Computed values

formula	case	functional	remark	result
hydroxylated monoclinic ZrO2 (-111) facet with 4.5 μ-OH groups per nm²	surface Zr atom (bonded to 6 O, and to N of the adsorbate; 1.5 Å below the adsorbate-free surface's top heavy atom; one of 2 alike) beside the adsorbed product of the step O-H* + Zr(NMe2)4 → O-Zr(NMe2)3* + HNMe2, coverage 0.75 per nm²	HSE06 ΔSCF on r2SCAN+rVV10 geometries	its lab check passed, but had no case like this; the product may have lower forms; less sure for a transition metal in a compound	Zr 3d5/2 binding energy shift relative to the substrate peak -0.07 eV
amorphous SiO2 with 4.1 OH groups/nm²	Zr atom (in C4H12N2Zr; bonded to 2 N, and to 2 O of the surface) of the adsorbed product of the step O-H* + O-Zr(NMe2)3* → (O)2Zr(NMe2)2* + HNMe2 (earlier: Zr(NMe2)4 binds at O-H and loses NMe2 as HNMe2), coverage 0.69 per nm²	r2SCAN ΔSCF on r2SCAN+rVV10 geometries	not checked against measurements; one small patch, and a learned potential made the glass; the surface is metastable, as it has a lower form; the product may have lower forms; less sure for a transition metal in a compound	core-level Zr 3d5/2 binding-energy shift (relative to Zr bonded to 4 N in gaseous Zr(NMe2)4) 1.55 eV; initial-state part of the Zr 3d5/2 shift (relative to Zr bonded to 4 N in gaseous Zr(NMe2)4) 1.85 eV; final-state (screening) part of the Zr 3d5/2 shift (relative to Zr bonded to 4 N in gaseous Zr(NMe2)4) -0.30 eV
bare α-Al2O3(0001)	Zr atom (bonded to 3 N and C, and to 3 O of the surface) of intact adsorbed ZrCp(NMe2)3, coverage 0.73 per nm²	r2SCAN ΔSCF on r2SCAN+rVV10 geometries	not checked against measurements; partly dissociated, with a bond stretched by over 18%; at best metastable, as a reacted form is lower; less sure for a transition metal in a compound	core-level Zr 3d5/2 binding-energy shift (relative to Zr bonded to 3 N and 5 C in gaseous ZrCp(NMe2)3) 1.32 eV; initial-state part of the Zr 3d5/2 shift (relative to Zr bonded to 3 N and 5 C in gaseous ZrCp(NMe2)3) 2.24 eV; final-state (screening) part of the Zr 3d5/2 shift (relative to Zr bonded to 3 N and 5 C in gaseous ZrCp(NMe2)3) -0.92 eV
uncovered (111) face of rhodium	Zr atom (bonded to 3 N and 5 C) of intact adsorbed ZrCp(NMe2)3, coverage 1.01 per nm²	r2SCAN ΔSCF on r2SCAN+rVV10 geometries	not checked against measurements; less sure for a transition metal in a compound	core-level Zr 3d5/2 binding-energy shift (relative to Zr bonded to 3 N and 5 C in gaseous ZrCp(NMe2)3, after adding the adsorbate-free surface's work function) 0.29 eV; initial-state part of the Zr 3d5/2 shift (relative to Zr bonded to 3 N and 5 C in gaseous ZrCp(NMe2)3, after adding the adsorbate-free surface's work function) 2.68 eV; final-state (screening) part of the Zr 3d5/2 shift (relative to Zr bonded to 3 N and 5 C in gaseous ZrCp(NMe2)3, after adding the adsorbate-free surface's work function) -2.39 eV